Simulation summary

r²SCAN predicts that Au6 Ga1 Y2 [P-3m1, #164] has a gallium 4p occupation number per atom of 2.7 and an occupied Ga 4p band centre relative to EF of -3.66 eV.
r²SCAN predicts that BaIr3Zn2 [P6/mmm] has a barium 5p occupation number per atom of 6.0, an occupied Ba 5p band centre relative to EF of -12.66 eV, an iridium 5d occupation number per atom of 8.3, an occupied Ir 5d band centre relative to EF of -2.22 eV, a zinc 3d occupation number per atom of 9.9 and an occupied Zn 3d band centre relative to EF of -7.25 eV.
r²SCAN gives Cl1 O4 S1 Tl1 Zn1 [P21/c, #14] a thallium 6s occupation number per atom of 2.0, a Tl 6s-band center vs. VBM (occupied states) of -2.18 eV, a thallium 6p occupation number per atom of 0.5, a Tl 6p-band center vs. VBM (occupied states) of -2.80 eV, a zinc 3d occupation number per atom of 10 and a Zn 3d-band center vs. VBM (occupied states) of -4.61 eV.
r²SCAN predicts that LaPd4Al6 [P-6m2] has an aluminum 3p occupation number per atom of 2.1 and an occupied Al 3p band centre relative to EF of -3.53 eV.
r²SCAN predicts that Tb(CH3ON)2(HCO2)3 [C2, #5] has a nitrogen 2p occupation number per atom of 4.1, a N 2p-band center vs. VBM (occupied states) of -5.15 eV, a hydrogen 1s occupation number per atom of 0.7, a H 1s-band center vs. VBM (occupied states) of -5.95 eV, a terbium 5d occupation number per atom of 1.2 and a Tb 5d-band center vs. VBM (occupied states) of -3.87 eV.
r²SCAN gives C1 La1 O1 [C2/m, #12] an oxygen 2p occupation number per atom of 4.7 and an O 2p-band center vs. VBM (occupied states) of -1.52 eV.
r2SCAN+U predicts that H2 Na3 O6 Pu1 [Fdd2, #43] has a hydrogen 1s occupation number per atom of 0.3 and a H 1s-band center vs. VBM (occupied states) of -4.74 eV.
r2SCAN+U gives Co1 O6 Rh2 Ti1 [R3, #146] an oxygen 2p occupation number per atom of 4.9 and an O 2p-band center vs. VBM (occupied states) of -4.49 eV.
r²SCAN gives Co1 Ga1 La1 Zn2 [P4/mmm, #123] a zinc 3d occupation number per atom of 9.9, an occupied Zn 3d band centre relative to EF of -7.13 eV, a gallium 4s occupation number per atom of 1.3, an occupied Ga 4s band centre relative to EF of -6.32 eV, a gallium 4p occupation number per atom of 2.5 and an occupied Ga 4p band centre relative to EF of -2.57 eV.
r²SCAN predicts that V5As [Cmmm] has a vanadium 3d occupation number per atom of 4.0, an occupied V 3d band centre relative to EF of -1.57 eV, an arsenic 4s occupation number per atom of 1.5, an occupied As 4s band centre relative to EF of -12.64 eV, an arsenic 4p occupation number per atom of 3.8 and an occupied As 4p band centre relative to EF of -4.92 eV.
r²SCAN gives HfNiB3 [Cmcm] a hafnium 5d occupation number per atom of 3.1, an occupied Hf 5d band centre relative to EF of -4.41 eV, a nickel 3d occupation number per atom of 8.7, an occupied Ni 3d band centre relative to EF of -2.69 eV, a boron 2p occupation number per atom of 2.6 and an occupied B 2p band centre relative to EF of -5.11 eV.
r²SCAN gives Fe17 N3 Nd2 [R-3m, #166] a neodymium 5d occupation number per atom of 2.3, an occupied Nd 5d band centre relative to EF of -2.69 eV, an iron 3d occupation number per atom of 6.7, an occupied Fe 3d band centre relative to EF of -2.66 eV, a nitrogen 2p occupation number per atom of 4.2 and an occupied N 2p band centre relative to EF of -5.29 eV.
r²SCAN gives Ni5 Sn1 Zn2 [I4/mmm, #139] a nickel 3d occupation number per atom of 9.0, an occupied Ni 3d band centre relative to EF of -1.77 eV, a zinc 3d occupation number per atom of 10, an occupied Zn 3d band centre relative to EF of -7.49 eV, a tin 5s occupation number per atom of 1.4 and an occupied Sn 5s band centre relative to EF of -8.72 eV.
r2SCAN+rVV10 gives C9H6N6 [P-1, #2] a carbon 2p occupation number per atom of 2.5, a C 2p-band center vs. VBM (occupied states) of -5.50 eV, a hydrogen 1s occupation number per atom of 0.7, a H 1s-band center vs. VBM (occupied states) of -6.83 eV, a nitrogen 2p occupation number per atom of 3.4 and a N 2p-band center vs. VBM (occupied states) of -5.27 eV.
r2SCAN+rVV10 predicts that Br6 Np1 U1 [C2/m, #12] has a uranium 6d occupation number per atom of 1.7, a uranium 5f occupation number per atom of 3.3, a U 5f-band center vs. VBM (occupied states) of -0.10 eV, a neptunium 6d occupation number per atom of 1.7, a neptunium 5f occupation number per atom of 4.2 and a Np 5f-band center vs. VBM (occupied states) of -1.20 eV.
r²SCAN gives Ge3 La1 Rh6 Sb1 [P-6m2, #187] a lanthanum 5d occupation number per atom of 2.1, an occupied La 5d band centre relative to EF of -2.99 eV, a lanthanum 4f occupation number per atom of 0.2, an occupied La 4f band centre relative to EF of -1.98 eV, a rhodium 4d occupation number per atom of 8.4 and an occupied Rh 4d band centre relative to EF of -2.70 eV.
r2SCAN+rVV10 predicts that Ba2 I2 Te1 [P-3m1, #164] has an iodine 5p occupation number per atom of 5.7 and an I 5p-band center vs. VBM (occupied states) of -1.45 eV.
r2SCAN+U predicts that Bi1 Cr1 O5 Zn1 [P21/c, #14] has a bismuth 6s occupation number per atom of 1.7, a Bi 6s-band center vs. VBM (occupied states) of -9.28 eV, a bismuth 6p occupation number per atom of 1.3, a Bi 6p-band center vs. VBM (occupied states) of -4.63 eV, a zinc 3d occupation number per atom of 9.9 and a Zn 3d-band center vs. VBM (occupied states) of -5.58 eV.
r2SCAN+rVV10 gives Br9 Nb2 S4 Tl5 [Immm, #71] a thallium 6s occupation number per atom of 2.0, a Tl 6s-band center vs. VBM (occupied states) of -4.23 eV, a thallium 6p occupation number per atom of 0.8, a niobium 4d occupation number per atom of 3.9, a sulfur 3p occupation number per atom of 4.1 and a bromine 4p occupation number per atom of 5.3.
r²SCAN gives As1 Lu1 Pt1 [P63/mmc, #194] an arsenic 4s occupation number per atom of 1.5, an occupied As 4s band centre relative to EF of -12.10 eV, an arsenic 4p occupation number per atom of 3.8 and an occupied As 4p band centre relative to EF of -4.13 eV.
r²SCAN predicts that Ge2 Ni4 Sc3 Si2 [Immm, #71] has a germanium 4p occupation number per atom of 3.3, an occupied Ge 4p band centre relative to EF of -3.67 eV, a silicon 3p occupation number per atom of 3.2 and an occupied Si 3p band centre relative to EF of -3.11 eV.
r2SCAN+rVV10 gives ordered Cd0.5Zn0.5Te0.5Se0.5 [I212121, #24] a cadmium 4d occupation number per atom of 10, a Cd 4d-band center vs. VBM (occupied states) of -8.27 eV, a zinc 3d occupation number per atom of 10, a Zn 3d-band center vs. VBM (occupied states) of -6.65 eV, a tellurium 5s occupation number per atom of 1.9 and a Te 5s-band center vs. VBM (occupied states) of -10.90 eV.
r²SCAN predicts that Ge1 Hf3 Sb2 Zr3 [P-62m, #189] has a germanium 4p occupation number per atom of 3.0, an occupied Ge 4p band centre relative to EF of -3.62 eV, an antimony 5s occupation number per atom of 1.4, an occupied Sb 5s band centre relative to EF of -10.72 eV, an antimony 5p occupation number per atom of 3.6 and an occupied Sb 5p band centre relative to EF of -4.09 eV.
r²SCAN predicts that Sr3Rh4As4 [Pmmm] has a rhodium 4d occupation number per atom of 8.5, an occupied Rh 4d band centre relative to EF of -2.23 eV, an arsenic 4s occupation number per atom of 1.7, an occupied As 4s band centre relative to EF of -11.39 eV, an arsenic 4p occupation number per atom of 3.8 and an occupied As 4p band centre relative to EF of -3.52 eV.